r²SCAN+rVV10 shifted to the HSE06 gap predicts that Cd<sub>4</sub>TeSe<sub>3</sub> (P-43m, no. 215) has a direct absorption coefficient at 589 nm of 5.8 per μm and an ideal PCE at 0.5 μm absorber thickness (direct transitions only) of 31.8 %.
r²SCAN gives W<sub>3</sub>TiTl<sub>2</sub>O<sub>12</sub> (R-3m, no. 166) a 6s orbital population per Tl atom (occupied states) of 1.9, a VBM-referenced center of mass of the occupied Tl 6s partial DOS of -2.79 eV, a 6p orbital population per Tl atom (occupied states) of 0.4, a VBM-referenced center of mass of the occupied Tl 6p partial DOS of -2.51 eV, a 3d orbital population per Ti atom (occupied states) of 1.9 and a VBM-referenced center of mass of the occupied Ti 3d partial DOS of -2.82 eV.
r²SCAN predicts that AlB2-type Ga<sub>2</sub>Ba (P6/mmm, no. 191) has a 450 nm reflectance of 44 %, a 550 nm reflectance of 29 %, a 633 nm reflectance of 33 % and a 650 nm reflectance of 42 %.
r²SCAN+rVV10 shifted to the HSE06 gap predicts that Hg<sub>2</sub>I<sub>3</sub>Cl (Pmm2, no. 25) has a calculated absorption threshold measured from the band-gap energy of 0.13 eV, an absorption threshold for vertical transitions at α = 10 μm⁻¹ of 2.92 eV, a direct absorption coefficient at 589 nm of 2.0 per μm and an ideal PCE at 0.5 μm absorber thickness (direct transitions only) of 21.7 %.